First-principles data

r²SCAN+rVV10 shifted to the HSE06 gap run on CuRe2O8 (cupric perrhenate) in P-1 finished: refractive index at 589 nm in a direction 58° from the a axis = 1.93, refractive index at 589 nm in a direction 35° from the a axis = 1.95, refractive index at 43° from [001] at a wavelength of 589 nm = 1.96
r²SCAN+rVV10 run on CsCdInTe3 in C2/c finished: average Bader volume of Cs = 42.0 Å3, average Bader volume of Cd = 24.1 Å3, average Bader volume of In = 24.4 Å3, average Bader volume of Te = 49.7 Å3
DFT-r2SCAN run on Sr2CaCu2O4Cl2 in I4/mmm finished: net magnetization = 0.00 Bohr magnetons per atom
DFT-r2SCAN run on YMgRh2Si2 in P-3m1 (remark: metallic, and in good metals electrons carry most of the heat) finished: ratio of bulk to shear moduli (K/G) = 1.85, longitudinal acoustic velocity = 5.85 km/s, transverse elastic wave velocity v_t = 3.28 km/s, average speed of sound = 3.65 km/s, Debye temp. = 425 K, minimum lattice thermal conductivity = 1.1 W/m·K